Simulation summary

r2SCAN predicts that a lead-for-carbon substitution (Pb_C) in silicon carbodiimide nitride (Aea2, No. 41) (remark: the spin is unsure) has an on-site magnetic moment of Pb in the -1 charge state, integrated over the PAW sphere of 0.07 μB and an on-site magnetic moment of Pb in the -3 charge state, integrated over the PAW sphere of 0.09 μB.